Calculated properties

## tetragonal rubidium lithium copper sulfide (RbLi2CuS2) (space group I4/mmm)
r²SCAN results
formation energy: -1.16 eV per atom

## tetragonal Sr2FeO2F2 (space group I4/mmm)
r²SCAN-L results
remark: doubtful: it includes the strain energy of another functional's geometry
formation energy: -2.93 eV per atom